{"formula": "TaWSi4", "sg": "Cmmm", "xc": "GGA-PBEsol", "cell length a [angstrom]": 4.570, "unit cell dimension b [angstrom]": 7.967, "length of lattice vector c [angstrom]": 4.567, "ρ_calc [g cm⁻³]": 9.531, "mean distance to the closest neighbouring atom [angstrom]": 2.641}